Calculated properties

Formula  Symmetry  System  Method  Remark  Isotropic ⁹¹Zr hyperfine coupling a [MHz]
ordered Hf$_{0.5}$Zr$_{0.5}$O$_{2}$  Pc  complex of yttrium on the zirconium site and fluorine on the oxygen site, polar orthorhombic phase, Hf and Zr in alternate (001) planes, charge -1, spin 1/2, on the O site with 1 Hf and 2 Zr at a mean 2.11 Å, about C1 symmetry, nucleus: Zr with 6 O at 2.11 to 2.40 Å and 1 F at 2.19 Å, with the most spin  PBEsol on HSE06 geometries  hardly checked against measurements for such a metal; this charge is never the stable one; much of the isotropic part may be the PAW potential's error; the isotropic part is numerically unsure by about 3 MHz; the orbital term is left out, and may be large; the isotropic part lacks core polarization  51.6
monoclinic ZrO$_{2}$  P2$_{1}$/c  complex of hydrogen in an interstitial position and niobium on the zirconium site, charge +1, spin 1/2, about C1 symmetry, nucleus: Zr with 7 O at 2.05 to 2.26 Å, 3.41 Å from the atom with the most spin  HSE06  hardly checked against measurements for such a metal; the isotropic part is numerically unsure by about 3 MHz; the isotropic part lacks core polarization  -10.7
ZrSiO$_{4}$  I4$_{1}$/amd  complex of hydrogen in an interstitial position and a vacancy on the oxygen sublattice, charge -2, spin 1/2, about C1 symmetry, nucleus: Zr with 1 H at 2.02 Å and 7 O at 2.11 to 2.33 Å, 3.15 Å from the atom with the most spin  DD-PBE0 on HSE06 geometries  hardly checked against measurements for such a metal; much of the isotropic part may be the PAW potential's error; the isotropic part is numerically unsure by about 3 MHz; the orbital term is left out, and may be large; the isotropic part lacks core polarization  -8.49
monoclinic HfO$_{2}$  -  complex of a native oxygen interstitial and zirconium on the hafnium site, charge +1, spin 1/2, about C1 symmetry, nucleus: Zr with 8 O at 2.10 to 2.29 Å, part of the defect, 2.18 Å from the atom with the most spin  HSE06  this charge is never the stable one; the isotropic part is numerically unsure by about 3 MHz; the isotropic part lacks core polarization  9.56